Computed values

r2SCAN meta-GGA gives NiPt₂Be₃ [P-3m1] a net spin moment of 0.0 μ_B/atom.